compound; system; method; remark; result
TiN(111) with a full monolayer of O at the next-layer N lattice sites and 1/3 ML H bonded to O; Mo(C6H6)2 adsorbed, in-plane cell area 0.93 nm²; transition-state theory on r2SCAN+rVV10; "not checked against measurements; a structure isn't fully relaxed"; "Arrhenius activation energy of molecular desorption (250 °C) 0.88 eV; log10 of the prefactor of molecular desorption in s⁻¹ (250 °C) 16.6; log10 of the rate constant of molecular desorption in s⁻¹ (150 °C) 6.0; log10 of the rate constant of molecular desorption in s⁻¹ (250 °C) 8.0; log10 of the rate constant of molecular desorption in s⁻¹ (350 °C) 9.4; log10 of the rate constant of molecular desorption in s⁻¹ (450 °C) 10.4"
OH-covered m-HfO2(-111) (terminal hydroxyls: 2.3 nm⁻², bridging hydroxyls: 2.3 nm⁻²); "HfCl4 adsorbed on a full inhibitor layer of aniline (bound by aniline + OH* → C6H6N* + H2O; 4.6 per nm²), at a gas pressure of 10 Pa, in a 1.31 nm² simulation cell"; transition-state theory on HSE06-D3(BJ)//r2SCAN+rVV10; "not checked against measurements; with estimated vibrations"; log10 of the equilibrium fractional coverage by the intact molecule, ignoring reactions (250 °C) -9.0
Mo (110), bare; "MoO2Cl2 adsorbed on a full inhibitor layer of CF3C2H4SH (bound by CF3C2H4SH → C3H4SF3* + ½ H2; 5.9 per nm²), less one molecule per cell,, in-plane cell area 1.54 nm²"; transition-state theory on optB88-vdW//r2SCAN+rVV10; "not checked against measurements; it binds more strongly between the inhibitors; the reference layer relaxed to a lower form; with estimated vibrations"; log10 of the rate constant of molecular desorption in s⁻¹ (250 °C) 12.8
CoSi2(111) terminating in a Si-Co-Si sandwich layer, without adsorbates; full inhibitor layer of aniline (bound by aniline → C6H6N* + H*), inhibitor coverage 3.6 nm⁻² (molecules), 1.10 nm² cell; r2SCAN+rVV10; this method missed its lab check on layers' densities and losses; mean reaction energy per molecule -1.67 eV
amorphous Al2O3 surface bearing 7.2 OH groups per nm²; "reaction Mo(CO)6 → Mo(CO)5* + CO at a full inhibitor layer of trimethoxy(phenyl)silane (bound by SiPh(OMe)3 + H* → SiC8H11O2* + CH4O; 1.8 per nm²), less one molecule per cell,, in-plane cell area 1.11 nm²"; rev-vdW-DF2//r2SCAN+rVV10; "not checked against measurements; one patch of a glass that a learned potential made; the slab has a lower form"; "transition-state energy (relative to the separated reactants) 0.56 eV; activation barrier (from the adsorbed state) 1.21 eV; reaction energy (from the separated reactants to the adsorbed products) 0.08 eV; reaction energy (from the separated reactants to the separated products) 0.10 eV"
Si(100)-(2×1), with one OH and one H on each dimer, and every OH on the same side of the row versus methylated amorphous SiO2 (a model of SiOCH), with 2.8 Si-CH3 and 1.4 OH per nm²; initial uptake of tricarbonyl(2,3-dimethylbutadiene)ruthenium with no inhibitor, at 10 Pa precursor; transition-state theory on r2SCAN+rVV10 (no better than guessing on published processes); "this method missed its lab check on sticking probabilities; first steps on ideal surfaces, not a film's selectivity; one patch of a glass that a learned potential made; the slab may have a lower form; this approach missed its lab check on selectivity; uptake on SiOCH may be too low"; log10 of the uptake rate on hydroxylated Si over that on SiOCH (150 °C) -1.8
methylated amorphous SiO2 with 2.8 × 10¹⁴ Si-CH3/cm² and 1.4 × 10¹⁴ OH/cm² (SiOCH model); reaction O-H* + NiCp2 → O-Ni(C5H5)* + CpH (NiCp2 = bis(cyclopentadienyl)nickel), at a gas pressure of 10 Pa, in a 1.45 nm² simulation cell; transition-state theory on rev-vdW-DF2//r2SCAN+rVV10; "this method missed its lab check on sticking probabilities; its electronic state is in doubt; one patch of a glass that a learned potential made; the slab may have a lower form"; log10 of the reverse rate constant in s⁻¹ (250 °C) 9.1
2×1-reconstructed Ge(100) with both atoms of each dimer terminated by one H apiece; reaction Ge-H* + HfCl4 → Ge-Cl* + HfHCl3, at a gas pressure of 10 Pa, in a 1.28 nm² simulation cell; transition-state theory on ωB97M-V//r2SCAN+rVV10; r2SCAN+rVV10 missed its lab check on sticking probabilities; "Arrhenius activation energy of the reaction from the adsorbed state (250 °C) 1.37 eV; log10 of the rate constant of the reaction from the adsorbed state in s⁻¹ (250 °C) -1.0; log10 of the reverse rate constant in s⁻¹ (250 °C) 9.6; log10 of the reaction probability per collision (250 °C) -11.9"
distorted cubic TaN(100), bare; trimethoxy(propyl)silane adsorbed, in-plane cell area 1.54 nm²; r2SCAN+rVV10; "not checked against measurements; a structure isn't fully relaxed; the ideal slab's distortion is peculiar to this cell"; molecular adsorption energy (negative if bound) -3.26 eV
Ru (10-10), bare; "reaction Ru(EtCp)2 → C14H17Ru* + H* (by C-H scission; Ru(EtCp)2 = bis(ethylcyclopentadienyl)ruthenium), at a gas pressure of 10 Pa, in a 0.92 nm² simulation cell"; transition-state theory on optB88-vdW//r2SCAN+rVV10; "r2SCAN+rVV10 missed its lab check on sticking probabilities; crowded by its periodic images; its electronic state is in doubt; r2SCAN+rVV10's magnetism here may be an artefact"; "log10 of the reverse rate constant in s⁻¹ (250 °C) 7.0; log10 of the reaction probability per collision (250 °C) 0.0"
bare Co(0001); "reaction Ru(EtCp)2 → C14H17Ru* + H* (by C-H scission; Ru(EtCp)2 = bis(ethylcyclopentadienyl)ruthenium) at a full inhibitor layer of trimethoxy(propyl)silane (bound by Si(nPr)(OMe)3 → SiC6H15O3* + ½ H2; 1.4 per nm²), 1.47 nm² cell, gas at 10 Pa"; transition-state theory on r2SCAN+rVV10; "not checked against measurements; an unconfirmed saddle; the inhibitors move aside, over an unknown barrier; with estimated vibrations"; "Arrhenius activation energy of the reaction from the adsorbed state (250 °C) 0.86 eV; log10 of the rate constant of the reaction from the adsorbed state in s⁻¹ (250 °C) 4.8; log10 of the reverse rate constant in s⁻¹ (250 °C) 2.8; log10 of the reaction probability per collision (250 °C) -5.6"
OH/H-terminated Si(100)-(2×1) (one of each per dimer, all OH on the same side of the dimer row); reaction Si-H* + Ru(tmm)(CO)3 → Si-Ru(CO)3(tmm·H)* (Ru(tmm)(CO)3 = tricarbonyl(trimethylenemethane)ruthenium), at a gas pressure of 10 Pa, in a 1.18 nm² simulation cell; transition-state theory on r2SCAN+rVV10; "this method missed its lab check on sticking probabilities; from a constrained structure, not a true saddle; with estimated vibrations"; "log10 of the prefactor of the reaction from the adsorbed state in s⁻¹ (250 °C) 12.2; log10 of the rate constant of the reaction from the adsorbed state in s⁻¹ (250 °C) -2.7"
Cu (111), bare; "reaction [C5H9O2]* + Ru(tmm)(CO)3 → [C5H9O2]Ru(tmm)(CO)2* + CO (Ru(tmm)(CO)3 = tricarbonyl(trimethylenemethane)ruthenium) at a full inhibitor layer of pivalic acid (bound by tBuCOOH → C5H9O2* + ½ H2; 3.4 per nm²), at a gas pressure of 10 Pa, in a 1.48 nm² simulation cell"; transition-state theory on rev-vdW-DF2//r2SCAN+rVV10; "not checked against measurements; a higher saddle may lie on the way; an unconfirmed saddle; with estimated vibrations"; log10 of the rate constant of the reaction from the adsorbed state in s⁻¹ (250 °C) -15.8
NiAl(110) (clean surface); reaction MoOCl4 → MoCl4* + O*, in-plane cell area 0.92 nm²; RPBE//r2SCAN+rVV10; not checked against measurements; reaction energy (from the separated reactants to the adsorbed products) -1.19 eV
W (110), bare; "reaction SiH2I2 → SiH2I* + I* at a full inhibitor layer of aniline (bound by aniline → C6H6N* + ½ H2; 2.7 per nm²), less one molecule per cell,, in-plane cell area 1.48 nm²"; rev-vdW-DF2//r2SCAN+rVV10; "not checked against measurements; its electronic state is in doubt"; reaction energy (from the separated reactants to the adsorbed products) -4.15 eV
amorphous Si3N4 with 4.3×10¹⁴ cm⁻² NH2 and 4.3×10¹⁴ cm⁻² NH; "reaction N-[C6H12BO2]* + Hf(NMe2)4 → N-Hf(NMe2)3* + [C6H12BO2]NMe2 (Hf(NMe2)4 = tetrakis(dimethylamido)hafnium) at a full inhibitor layer of pinacolborane (bound by HBpin + H* → BC6H12O2* + H2; 1.7 per nm²), at a gas pressure of 10 Pa, in a 1.16 nm² simulation cell"; transition-state theory on HSE06-D3(BJ)//r2SCAN+rVV10; "not checked against measurements; its edge-sharing tetrahedra may be unusually reactive; one patch of a glass that a learned potential made; the slab has a lower form; with estimated vibrations"; log10 of the rate constant of the reaction from the adsorbed state in s⁻¹ (250 °C) -15.3
hydroxylated monoclinic ZrO2(-111) facet bearing 4.5 bridging OH groups per square nanometer; tris(acetylacetonato)ruthenium adsorbed, in-plane cell area 1.33 nm²; transition-state theory on HSE06-D3(BJ)//r2SCAN+rVV10; "not checked against measurements; a lower, reacted state exists"; "Arrhenius activation energy of molecular desorption (250 °C) 1.55 eV; log10 of the rate constant of molecular desorption in s⁻¹ (150 °C) 2.2; log10 of the rate constant of molecular desorption in s⁻¹ (250 °C) 5.7; log10 of the rate constant of molecular desorption in s⁻¹ (350 °C) 8.1; log10 of the rate constant of molecular desorption in s⁻¹ (450 °C) 9.8"
Si0.5Ge0.5(100)(2×1) at 1 ML H coverage (one H on each dimer atom); Si3H8 adsorbed, at a gas pressure of 10 Pa, in a 1.22 nm² simulation cell; transition-state theory on HSE06-D3(BJ)//r2SCAN+rVV10; "not checked against measurements; one random arrangement of the alloy"; log10 of the equilibrium fractional coverage by the intact molecule, ignoring reactions (250 °C) -6.9